First-principles data

Crystal  System  Theory  Remark  Result
MgO  complex formed by substitutional Na on the Mg site and substitutional Li on the Mg site, charge 0, spin 1, about C2v symmetry, nucleus: Na with 6 O at 2.20 to 2.27 Å, part of the defect, 2.27 Å from the atom with the most spin  PBEsol on HSE06 geometries  HSE06, which gave the structure, may spread the hole too far  sodium-23 electric quadrupole coupling constant eQV_zz/h -1.40 MHz; net spin within the atom's Voronoi cell -0.001 electrons
the reaction SiH3Cl* → SiH3* + Cl* on Si-terminated MnP-type RhSi(011) (axes b < a < c) precovered with 4.4 CH2CHCH2 per nm²  1.58 nm² cell  harmonic transition-state theory on RPBE//rev-vdW-DF2  an adsorbed state may be short-lived; the layer rearranges into a higher form than its reference, and a lower one may exist; the path may rise further; only an estimate, as no saddle converged; the reactant is unbound in this method, so this means little  log10 of the forward rate constant in s⁻¹ at 200 °C -10.9; log10 of the forward rate constant in s⁻¹ at 300 °C -7.0; log10 of the forward rate constant in s⁻¹ at 400 °C -4.3